When Ca on Hf's site in monoclinic HfO2 [P21/c] (charge -1, spin 1/2, about C1 symmetry, nucleus: Hf with 7 O at 2.04 to 2.20 Å, 2.09 Å from the atom with the most spin) is calculated with DD-PBE0 on HSE06 geometries (remark: this charge is never the stable one; the isotropic part lacks core polarization), the ¹⁷⁷Hf isotropic hyperfine parameter a_iso is -21.2 MHz and the axial part (A∥ − A_iso)/2 of the ¹⁷⁷Hf hyperfine tensor is -0.78 MHz.